DFT (r2SCAN) run on a-GaZnO (Ga:Zn = 2:1), O atom (bonded to 1 Ga and 3 Zn; 2.94 Å from the defect) at interstitial H (charge -1; as H on metal; nearest metals Ga at 1.6 Å, Ga at 2.7 Å, Zn at 3.0 Å, Zn at 3.0 Å and Ga at 3.1 Å) (remark: such values missed their lab check; a learned potential made the glass; usually not the lowest form at this charge) finished: ¹⁷O C_Q = 2.69 MHz, asymmetry parameter of the nuclear quadrupole interaction = 0.63
LAK on r2SCAN geometries run on In-Ga-Zn oxide (amorphous, 3:2:1 metal atomic ratio), O atom (bonded to 2 In and 1 Ga; 2.75 Å from the defect) at an O vacancy (charge +2; the missing O was bonded to 1 In and 2 Ga; nearest metals Ga at 1.7 Å, In at 2.4 Å, Ga at 2.9 Å, Ga at 3.0 Å and In at 3.4 Å) (remark: such values missed their lab check; a learned potential made the glass; includes a lasting rearrangement of the glass; the sign means little, as η is near 1) finished: ¹⁷O C_Q = -2.94 MHz
LAK on r2SCAN geometries run on a-InZnO (In:Zn = 1:3), O atom (bonded to 1 In and 3 Zn; to 2 In and 2 Zn without the defect; 3.86 Å from the defect) at interstitial H (charge -1; as a hydroxyl; nearest metals Zn at 2.4 Å, Zn at 2.9 Å, In at 2.9 Å, Zn at 2.9 Å and In at 3.0 Å) (remark: such values missed their lab check; a learned potential made the glass; it may ionize in a larger cell; metals trap two of the electrons, and in HSE06 such forms are almost never as stable as charge +1; includes a lasting rearrangement of the glass; the sign means little, as η is near 1) finished: ¹⁷O C_Q = 2.81 MHz
HSE06 on r2SCAN geometries run on a-GaZnO (Ga:Zn = 1:5), O atom (bonded to 3 Zn; 2.91 Å from the defect) at an O vacancy holding one H (charge -1; as H on metal; the missing O was bonded to 4 Zn; nearest metals Zn at 1.6 Å, Zn at 1.8 Å, Zn at 1.8 Å, Zn at 2.5 Å and Zn at 3.4 Å) (remark: such values missed their lab check; a learned potential made the glass; metals trap two of the electrons, and in HSE06 such forms are almost never as stable as charge +1) finished: ¹⁷O C_Q = 4.88 MHz